diffusion of the Co self-interstitial along the coincidence interface of Si-terminated CoSi2(111) with Ti(0001), matched at 7:12 surface cells, rotated by 10.9°, Ti strained by -2.2% and -2.2%
functional: PBEsol
remark: the same calculation in r2SCAN missed its lab check; an idealized interface; the defect probably lies lower away from the interface; not relaxed in its magnetic state; the interface was relaxed in a higher electronic state
E<sub>m</sub> along [-101]: 2.68 eV
E<sub>m</sub> along [1-21]: 2.68 eV
minimum migration barrier over directions, relative to the bulk value: 0.10 eV
migration barrier in the easiest direction minus the bulk's, plus the segregation energy: 0.11 eV